compound	symmetry	theory	remark	highest phonon wavenumber at q = 0 (without LO–TO splitting) [1/cm]
In2GaAl2As5	R3m	GGA-PBEsol	without LO-TO splitting	365